A surface Hf atom (bonded to 6 O; 0.9 Å below the adsorbate-free surface's top heavy atom) beside reacted HCl (split into Cl (on Hf) and H (on O)) on pristine monoclinic HfO2(001) (adsorbate coverage of 0.95 per nm²) was studied in r2SCAN ΔSCF on r2SCAN+rVV10 geometries (remark: its lab check passed, but had no case like this; the surface is metastable, as it has a lower form; its calibration, in a metal, may not carry over; other products may be lower; less sure for a transition metal in a compound), where its EB(Hf 4f7/2) (adsorbate-free surface E_vac = 0, calibrated to one experimental line) equals 22.15 eV.